Calculated properties

bare Ir(111), surface Ir atom (bonded to 9 Ir, and to O of the adsorbate; 0.1 Å above the adsorbate-free surface's top heavy atom; one of 2 alike) beside intact adsorbed OH, coverage 0.98 per nm²; PBEsol ΔSCF on r²SCAN+rVV10 geometries; Ir 4f7/2 binding energy (referenced to the Fermi level, calibrated to one measured line) 60.63 eV; Ir 4f7/2 BE shift from the substrate signal -0.18 eV